First-principles data

BGe3Ta5 (P6_3/mcm, hexagonal) by r2SCAN meta-GGA => N(E_F) including spin-orbit coupling 0.43 per eV per atom
Cu3Au4Zn (I4/mmm) by r2SCAN meta-GGA => N(E_F) including spin-orbit coupling 0.28 per eV per atom
HfZrBi (I4mm) by r2SCAN meta-GGA => N(E_F) including spin-orbit coupling 0.60 per eV per atom
La4AuGeO (Cmcm) by r2SCAN meta-GGA => N(E_F) including spin-orbit coupling 0.56 per eV per atom